Simulation summary

CaPt2Ge2 (P4/nmm), r2SCAN structure; DFT (PBEsol); mean Fermi velocity: 6.13 ×10⁵ m/s
the aqueous equilibrium [Cu(H2O)6]²⁺ + C6H5N3 ⇌ [Cu(C6H5N3)(H2O)5]²⁺ + H2O, ligand, in any protonation state: benzotriazole; r2SCAN-D4/SMD//B3LYP-D4 with 12 explicit outer waters (remark: the same calculation in ωB97M-V/SMD missed its lab check; the method's mean absolute error on like measurements is 1.9 log units); log10 of the binding constant at 25 °C: 1.5